Bi2Fr9Sb [Immm] was studied in DFT-HSE06, where its mean nearest-neighbour (NN) distance of antimony for a coordination number of 8 equals 4.086 Å.